Computed values

Crystal  Symmetry  Theory  Bulk modulus [GPa]
cubic O6 Sc3 Y1  No. 206  DFT (PBEsol)  173